formula & symmetry & system & theory & remark & work function [eV] \\
\hline
(001) Mo$_{6}$WNb$_{2}$ surface & C2/m & 9.8 Å slab & r2SCAN & - & 3.6 \\
La3P2S & P-3m1 & (11-20) surface, 6.3 Å film & r2SCAN+SOC & - & 2.8 \\
(100) AlNiIrY$_{2}$ surface & Imm2 & 4.1 Å slab & vdW-DF2 & - & 3.6 \\
(110) Pd$_{4}$ZrCa$_{3}$ surface & P4/mmm & 12.0 Å slab & HSE06 & - & 3.2 \\
(11-20) Co$_{3}$Mn surface & P-6m2 & 6.1 Å slab & HSE06 & doubtful: the cells may differ in a second way, such as a distortion that only some of them made, so their differences needn't come from the stated change & 4.0 \\
(010) α-hafnium diantimonide surface & - & 3.7 Å slab & PBEsol & - & 4.2 \\
(100) In$_{2}$Ir$_{2}$Sr surface & P4/nmm & 9.0 Å slab & r2SCAN+rVV10 & - & 4.0 \\
(110) NiSc$_{2}$Mg surface & P4/mmm & 6.8 Å slab & HSE12s & - & 3.4 \\